Simulation summary

1. Si(100)-(2×1) passivated with one I per dimer atom (two per dimer), etch step (*Si)2(*SiI)SiI → the surface without it + SiI2(g) (SiI2 leaving, with its neighbour's I), 1.18 nm² supercell: r2SCAN+rVV10 (remark: this method missed its lab check on barriers; for the first to leave a perfect terrace; includes the strain of a crowded layer; the product is barely a minimum; the saddle may be that of another motion) ETS − E_products(ads) 0.01 eV
2. low-cristobalite SiO2(101) with 4.9 NH2 per square nanometre, etch step (*O)3Si(NH2) + HF(g) → (*O)2SiF(NH2) + *OH (HF breaking the Si-O back bond), cell area 1.63 nm²: RPBE//r2SCAN+rVV10 (remark: r2SCAN+rVV10 missed its lab check on barriers; a higher saddle may lie on the way; the saddle covers only a later part of the step; the saddle covers only part of the step; the surface is metastable, as it has a lower form) ΔE‡_rev 0.49 eV
3. β-Si3N4(0001) surface with 6.0 NH2 and 6.0 NH groups per nm², etch step (*N)SiF3 + HF(g) → *NH + SiF4(g) (HF breaking the last Si-N back bond; once the site has reacted with 2 HF; the site also has a dative bond), 1.50 nm² supercell: ωB97M-V//r2SCAN+rVV10 (remark: r2SCAN+rVV10 missed its lab check on barriers; a higher saddle may lie on the way; other bonds change too; the by-product is still bonded; the reference surface relaxed to a lower form; the saddle covers only a later part of the step; the saddle covers only part of the step) ETS − E_products(ads) 1.63 eV